Calculated properties

## monoclinic zirconia [P2$_1$/c], defect pair of the O vacancy and Zr-site Nb (VO–NbZr), charge -2, spin 1/2, on the O site with 4 Zr at a mean 2.21 Å, about C1 symmetry, nucleus: Zr with 7 O at 2.05 to 2.28 Å, 3.47 Å from the atom with the most spin
HSE results
remark: hardly checked against measurements for such a metal; the isotropic part is numerically unsure by about 3 MHz; the isotropic part lacks core polarization
principal ⁹¹Zr hyperfine value (smallest in size): -7.67 MHz
principal ⁹¹Zr hyperfine value (middle in size): -8.70 MHz
principal ⁹¹Zr hyperfine value (largest in size): -9.64 MHz

## HfZrO4 [Pc], Mg on Hf's site next to interstitial H, polar orthorhombic phase, Hf and Zr in alternate (001) planes, charge 0, spin 1/2, about C1 symmetry, nucleus: Zr with 7 O at 2.02 to 2.28 Å, 2.27 Å from the atom with the most spin
HSE results
remark: this charge is never the stable one; the isotropic part is numerically unsure by about 3 MHz; the isotropic part lacks core polarization
principal ⁹¹Zr hyperfine value (smallest in size): 8.41 MHz
principal ⁹¹Zr hyperfine value (middle in size): 8.56 MHz
principal ⁹¹Zr hyperfine value (largest in size): 9.19 MHz